Calculated properties

Crystal & Case & Method & Remark & log10 uptake rate on Co(0001) minus log10 uptake rate on HfO2 at 250 °C \\
\hline
clean (0001) surface of cobalt in comparison with amorphous HfO2 bearing 6.7 OH per square nanometer & initial uptake of MoO2Cl2 after the inhibitor (dimethylamino)trimethylsilane (100 Pa; a layer with a one-molecule gap in each cell wherever it stays), precursor pressure at the surface 10 Pa & transition-state theory on r2SCAN+rVV10 (no better than guessing on published processes) & this method missed its lab check on sticking probabilities; first steps on ideal surfaces, not a film's selectivity; one patch of a glass that a learned potential made; this approach missed its lab check on selectivity; uptake on Co(0001) is rough & 0.0 \\